First-principles data

Crystal  Space group  Method  Remark  Energy of mixing from GeSi5 and SnSi5 in the Pm structure [meV/atom]
monoclinic SnGeSi10  #6  optB88-vdW  doubtful: it includes the strain energy of another functional's geometry  4.594